α-quartz SiO2 (P3221), N on O's site, charge 0, C1 symmetry by RPBE at r2SCAN's lattice → mean separation of the defect's nitrogen atom from 2 neighbouring silicon atoms 1.713 Å